With r2SCAN+rVV10//rev-vdW-DF2, we obtain for breakdown of CCHCHCC already adsorbed on molybdenum (111) into CHCC* and CHC* (remark: not checked against measurements) a ΔrE for separately adsorbed species of -0.54 eV.

With rev-vdW-DF2//r2SCAN+rVV10, we obtain for the reaction Hf(OiPr)4 → Hf(OiPr)3* + OiPr* (with further changes of bonds; Hf(OiPr)4 = tetraisopropoxohafnium) on Cu2O(100) with 5.6 bridging OH per nm² (a model of copper's native oxide) (1.43 nm² cell) (remark: not checked against measurements; other bonds change too) an energy of the adsorbed products relative to the separated reactants, with surface annealing of -1.26 eV.

Calculations on the reaction O-H* + Ru(C6H6)(chd) → O-Ru(C6H6)(chd·H)* (Ru(C6H6)(chd) = (benzene)(1,3-cyclohexadiene)ruthenium) on a-HfO2 with an OH site density of 6.7 sites/nm² (in-plane cell area 1.19 nm²) with ωB97M-V//r2SCAN+rVV10 (remark: not checked against measurements; one patch of a glass that a learned potential made) yield a reaction energy to the adsorbed products, relative to the separated reactants of -0.76 eV.

With optB88-vdW//rev-vdW-DF2, we obtain for H loss from CH2OH* to give CHOH* and H* on Si-terminated C49-TiSi2(021) (a axis shortest, b axis longest) (remark: not checked against measurements) a ΔrE for separately adsorbed species of 0.62 eV.

With rev-vdW-DF2, we obtain for cyclo[C(C(CH3)2)CHCHC(CH3)(O)CHCH]* → cyclo[C(C(CH2)(CH3))CHCHC(CH3)(O)CHCH]* + H* on Ru(10-11) (remark: not checked against measurements) a ΔrE for separately adsorbed species of -0.52 eV.

With optB88-vdW//rev-vdW-DF2, we obtain for the surface reaction Rh(CH2CHCH2)3* + O* ⟶ Rh(CH2CHCH2)2(CH2CHCH)* + OH* on the Rh(111) slab (remark: this method puts whole depositions too far uphill) a ΔrE for separately adsorbed species of -1.96 eV.

Calculations on the reaction AlH(N(CH3)3)* → AlH* + N(CH3)3* on Al/Co-terminated CoAl(110) with RPBE//rev-vdW-DF2 (remark: this method puts whole depositions too far uphill) yield a ΔrE for separately adsorbed species of 0.64 eV.

With r2SCAN+rVV10, we obtain for the reaction benzaldehyde → C7H6O* (in which the surface's Si-N bond parts) on amorphous Si3N4 with 4.3 NH2 and 4.3 NH per nm² (1.16 nm² cell) (remark: not checked against measurements; its edge-sharing tetrahedra may be unusually reactive; one patch of a glass that a learned potential made; the slab has a lower form) an energy of the adsorbed products relative to the separated reactants, with surface annealing of -1.45 eV.

With r2SCAN+rVV10//rev-vdW-DF2, we obtain for the reaction SiOCH(CH2N(CH3)2)(CH3)* → dmap* + Si* on Cu(111) (dmap: 1-dimethylamino-2-propoxide) (remark: not checked against measurements) a ΔrE for separately adsorbed species of 0.60 eV.

With optB88-vdW//rev-vdW-DF2, we obtain for the reaction AlClF* → AlCl* + F* on Al/Ir-terminated IrAl(110) (remark: this method puts whole depositions too far uphill) a ΔrE for separately adsorbed species of 0.81 eV.

Calculations on the reaction [C6H17N2Si]* + Ru(EtCp)2 → EtCp* + [C6H17N2Si]Ru(EtCp)* (Ru(EtCp)2 = bis(ethylcyclopentadienyl)ruthenium) at a full inhibitor layer of bis(dimethylamino)dimethylsilane (bound by SiMe2(NMe2)2 → SiC6H17N2* + ½ H2; 0.7 per nm²) on bare Co(0001) slab (in-plane cell area 1.47 nm²) with r2SCAN+rVV10 (remark: not checked against measurements) yield a reaction energy to the adsorbed products, relative to the separated reactants of 0.09 eV.

With RPBE//rev-vdW-DF2, we obtain for the reaction Al(acac)(CH3)* → Al(acac)* + CH3* on Al-terminated RuAl(100) (acac: acetylacetonate) (remark: this method puts whole depositions too far uphill) a ΔrE for separately adsorbed species of 0.78 eV.

Calculations on the reaction SiF2I* → SiF2* + I* on Ni/Si-terminated NiSi(111) with RPBE//rev-vdW-DF2 (remark: not checked against measurements) yield a ΔrE for separately adsorbed species of -0.61 eV.

Calculations on the surface reaction IrCl2* + H* ⟶ IrCl* + HCl* on the Ir(111) slab with RPBE//rev-vdW-DF2 (remark: this method puts whole depositions too far uphill; a bond is so stretched that an adsorbate may be little more than its pieces) yield a ΔrE for separately adsorbed species of 0.79 eV.

Calculations on the reaction Si-O + H2O → Si-OH + H-O of one molecule with one Si-O bond in compacted SiO2 glass (attack on Si bonded to 4 O, cleaving one typical 1.62 Å bond to O that bridges 2 Si at 137°) with rev-vdW-DF2 on r2SCAN+rVV10 geometries (remark: the same calculation in r2SCAN+rVV10 missed its lab check on reaction energies; the glass is a bond-switching model; other bonds change too; the attacked bond doesn't fully break) yield a reaction energy relative to the gas-phase molecule and the pristine glass (negative = exothermic) of 0.89 eV.

Calculations on the reaction RuO4 → RuO3* + O* at a full inhibitor layer of butylamine (bound by BuNH2 → C4H10N* + ½ H2; 5.6 per nm²) on pristine TiN(100) (in-plane cell area 1.78 nm²) with optB88-vdW//r2SCAN+rVV10 (remark: not checked against measurements; other bonds change too; the inhibitors move aside, over an unknown barrier) yield a reaction energy to the adsorbed products, relative to the separated reactants of -4.81 eV.

With RPBE//rev-vdW-DF2, we obtain for the reaction Ir(EtCp)(cod)* + H* → Ir(cod)* + EtCpH* on Si-terminated IrSi(011) (axes b < a < c) (EtCpH: 1-ethylcyclopentadiene, cod: 1,5-cyclooctadiene) (remark: this method puts whole depositions too far uphill) a ΔrE for separately adsorbed species of -2.14 eV.

Calculations on the reaction [CH2O]* + Mo(cht)(CO)3 → [CH2O]Mo(cht)(CO)2* + CO (Mo(cht)(CO)3 = tricarbonyl(cycloheptatriene)molybdenum) at a full inhibitor layer of trimethoxy(propyl)silane (bound by Si(nPr)(OMe)3 → SiC5H13O2* + CH2O* + ½ H2; 2.0 per nm²) on bare W(110) (1.48 nm² cell) with optB88-vdW//r2SCAN+rVV10 (remark: not checked against measurements) yield a reaction energy to the adsorbed products, relative to the separated reactants of 0.90 eV.

With RPBE//rev-vdW-DF2, we obtain for the reaction MoHCp2* → MoH(Cp)* + (Cp)* on Si-terminated hexagonal MoSi2(10-11) (remark: this method puts whole depositions too far uphill; the surface itself rearranges) a ΔrE for separately adsorbed species of -1.30 eV.

With optB88-vdW//rev-vdW-DF2, we obtain for the surface step CH3NCH2(ads) → CH3NCH(ads) + H(ads) on CsCl-structured RuSi(110) with mixed Ru/Si termination (remark: not checked against measurements) a ΔrE for separately adsorbed species of 0.12 eV.

Calculations on the reaction Al-N + HBr → Al-Br + H-N of one molecule with one Al-N bond in amorphous AlN (mean over 3 typical bonds) with r2SCAN on r2SCAN+rVV10 geometries (remark: the same calculation in r2SCAN+rVV10 missed its lab check on reaction energies; a learned potential made the glass; the search is unsure in glasses with a metal; at some sites the attacked bond doesn't fully break; at some sites it includes a lasting rearrangement of the glass) yield a reaction energy relative to the gas-phase molecule and the pristine glass (negative = exothermic) of 3.88 eV.

Calculations on the reaction Ti(C2H5)(CH3)Cl2* → Ti(CH3)Cl2* + C2H5* on Al-terminated γ-TiAl(110) with optB88-vdW//rev-vdW-DF2 (remark: this method puts whole depositions too far uphill) yield a ΔrE for separately adsorbed species of 0.31 eV.

With r2SCAN on r2SCAN+rVV10 geometries, we obtain for the reaction Si-O + HCl → Si-Cl + H-O of one molecule with one Si-O bond in amorphous Si-O-C network in which 9% of the atoms are C and none are H (model stoichiometry Si42C10O64) (representative scissile bond of 1.67 Å, attacked Si center bearing 3 O and 1 C, departing O 2-fold coordinated by Si with a bond angle of 131°) (remark: the same calculation in r2SCAN+rVV10 missed its lab check on reaction energies; the glass is a bond-switching model) a reaction energy relative to the gas-phase molecule and the pristine glass (negative = exothermic) of 0.71 eV.

Calculations on the reaction of adsorbed Al(CH3CH(CH2)CH3)2 with adsorbed ScI3 to give adsorbed Al(CH3CH(CH2)CH3)2I and ScI2 on the Al/Sc-terminated (111) surface of Al3Sc with optB88-vdW//rev-vdW-DF2 (remark: this method puts whole depositions too far uphill; an adsorbate has partly split) yield a ΔrE for separately adsorbed species of 0.89 eV.

Calculations on the reaction C2H2* → CHC* + H* on Al-terminated θ-CuAl2(001) precovered with 13.7 O per nm² (1.46 nm² cell) with optB88-vdW//rev-vdW-DF2 (remark: not checked against measurements; the surface itself rearranges; the layer rearranges into a lower form than its reference; an adsorbed state may be short-lived; the layer has a lower arrangement that the search missed; may include a further rebuilding of the surface) yield a ΔrE for separately adsorbed species of -0.31 eV.

With rev-vdW-DF2//r2SCAN+rVV10, we obtain for the reaction O-HfCl3* + H2O → O-HfCl2(OH)* + HCl (co-reactant's ligand exchange; following O-H* + HfCl4 → O-HfCl3* + HCl; the grafted Hf is bonded to two O and one OH of the surface) on amorphous Ta2O5 surface bearing 4.7 OH groups per nm² (in-plane supercell area 1.27 nm²) (remark: not checked against measurements; one patch of a glass that a learned potential made; other bonds change too) an energy of the separated products relative to the separated reactants of 0.30 eV, a ΔE_rxn from the separated reactants to the adsorbed products, prior to desorption of -0.15 eV and an energy required to desorb the gaseous product of 0.44 eV.

Calculations on the decomposition of chemisorbed or physisorbed CH3N(CH2)CHCHNCH3 to surface-bound CH3N(CH)CHCHNCH3 and H on Co/Si-terminated CoSi(100) with rev-vdW-DF2 (remark: not checked against measurements) yield a ΔrE for separately adsorbed species of 0.20 eV.

Calculations on surface decomposition of CH3I* to CH3* + I* on the Si termination of TaSi2(10-12) with r2SCAN+rVV10//rev-vdW-DF2 (remark: not checked against measurements; the surface itself rearranges) yield a ΔrE for separately adsorbed species of -1.89 eV.

With rev-vdW-DF2, we obtain for the decomposition of surface-bound CH2CH to surface-bound C2H2 and hydrogen adatom on Ni(111) (remark: not checked against measurements) a ΔrE for separately adsorbed species of -0.68 eV.